Simulation summary

NiN4H6O4 in C2/m, at 2 GPa by HSE06 hybrid DFT → computed smallest direct gap 3.485 eV, 50th-percentile optical transition energy 8.641 eV
Sr3HfTiO7 in I4mm, +0.75% biaxial strain in the (110) plane by SevenNet-0 (machine-learned potential) → strain energy 1.220 meV atom⁻¹, mean in-plane normal stress in the tension-positive convention 1.820 GPa
In2Al4PSb5 in Cm, No. 8 by HSE06 hybrid DFT → formation energy -0.28 eV/atom
LaYP2 in R-3m, No. 166 by MACE-MPA-0 (machine-learned potential) → compression modulus 77 GPa
HfSn3TeS7 in Pm by r²SCAN+D3(BJ) → average DOS within approximately ±0.4 eV of the Fermi level 0.105 states/eV per atom
BaSrScNbO6 in R3 by HSE06 hybrid DFT → computed energy gap 4.45 eV
CO2 in Fm-3m, No. 225 by WC → average DOS within approximately ±0.2 eV of the Fermi level 0.677 states/eV per atom, Fermi velocity averaged over the Fermi surface 3.963 10⁵ m/s
Y4AsP2Sb in Imma, No. 74, Imma chemical order, 62% hetero-pairs by r²SCAN-L (remark: doubtful: it includes the strain energy of another functional's geometry) → energy relative to the ordered Cmmm structure 18.14 meV atom⁻¹
AlNi7 in P2/m, No. 10 by SevenNet-0 (machine-learned potential) (remark: without LO-TO splitting) → top zone-centre optical mode 373 1/cm
Ag5PO4F2 in Amm2, No. 38, -1.5% strain applied along the [100] axis by DFT (PBEsol) → computed energy gap 0.00 eV
LiCdBN2 in I-4m2, No. 119 by DFT-LDA → electron effective mass m* 0.46 mₑ
P in Pa-3, No. 205 by r²SCAN+D3(BJ) → theoretical density 1.469 g cm⁻³, mean nearest-neighbour (NN) spacing 1.891 Å, lattice parameter a 6.542 Å, mean distance between the P site and its first-shell neighbors 1.891 Å [measured: P (P4 molecular solid): density 1.82 g/cm³ (298 K)]
NiOF3 in C2/m by r2SCAN meta-GGA → magnetic moment 0.40 Bohr magnetons per atom
RbAlP in C2/m, +1.6% uniaxial strain along [010] by HSE06 hybrid DFT → cell volume per atom 26.2 Å^3/atom
Ta2W5 in C2/m, No. 12 by mBEEF → cell volume per atom 15.9 Å^3/atom
Co3Au3Sn2 in Pm by r2SCAN meta-GGA → magnetic moment 0.00 Bohr magnetons per atom
Ge3Se4 in C2/m, No. 12, biaxially strained by +0.8% in the (010) plane by MACE-MPA-0 (machine-learned potential) → cell volume per atom 23.9 Å^3/atom
TiRuP2O8 in Amm2, No. 38 by r2SCAN meta-GGA → computed energy gap 0.00 eV
CsCdBiBr6 in P312, No. 149 by DFT-LDA → formation energy -1.29 eV/atom
Mg2HgZnS4 in Cm by HSE06 hybrid DFT → theoretical density 4.051 g cm⁻³, mean nearest-neighbour (NN) spacing 2.412 Å, lattice parameter a 13.22 Å, cell length b 4.001 Å, c-axis length 6.968 Å, ∠(a, c) of the conventional cell 99.94 °
Mg3Y3RhCuZn in P-62c, No. 190, sheared by +3.38% between the [1-100] and [11-20] axes by optB88-vdW → average DOS within approximately ±0.4 eV of the Fermi level 0.725 states/eV per atom
BeCdSiO4 in I-4, No. 82, cell parameters taken from BeCdGeO4 by DFT (PBEsol) → electron effective mass m* 0.40 mₑ
Sc2Y2GaSb5 in R-3m, No. 166 by PET-OMAD-S (machine-learned potential) → C44 32.00 GPa, Poisson's ratio (Hill) 0.341, polycrystalline longitudinal elastic wave velocity v_l 3.929 km s⁻¹, aggregate shear-wave velocity V_S 1.932 km s⁻¹, elastic-constant Debye temperature T_D 217.8 K
Pd3Cd in Pm-3m, No. 221 by r²SCAN-L → average DOS within approximately ±0.2 eV of the Fermi level 0.996 states/eV per atom
NaSrTiNbO6 in F-43m, No. 216 by DFT (PBEsol) (remark: without LO-TO splitting) → top zone-centre optical mode 884 1/cm
Sc6MnZnN2 in R32 by HSE06 hybrid DFT → magnetic moment 0.47 Bohr magnetons per atom
Fe2RuAl3 in P4/mmm, No. 123 by PBEsol+DMFT → largest persistent d-electron local moment in the paramagnet 1.065 Bohr magnetons, largest instantaneous d-shell moment m_inst 1.930 Bohr magnetons, m*/m_band 2.414
AuNiSn in P-62m by PBEsol+DMFT → largest persistent d-electron local moment in the paramagnet 0.072 Bohr magnetons, largest instantaneous d-shell moment m_inst 0.945 Bohr magnetons, m*/m_band 1.290
CrB-type ScSi in Cmcm, No. 63, biaxially strained by +1% in the (100) plane by rSCAN → average DOS within approximately ±0.2 eV of the Fermi level 0.495 states/eV per atom, Fermi velocity averaged over the Fermi surface 4.585 10⁵ m/s
Mo2ReS4Se2 in Cm, No. 8, under an applied pressure of 2 GPa by r²SCAN+D3(BJ) → average DOS within approximately ±0.2 eV of the Fermi level 0.545 states/eV per atom
HgTa2O6 in P42/mnm, +1.5% biaxial strain in the (001) plane by r2SCAN meta-GGA → cell volume per atom 13.0 Å^3/atom
Nb2Ru3 in I4/mmm, No. 139 by DFT (PBEsol) → cell volume per atom 15.3 Å^3/atom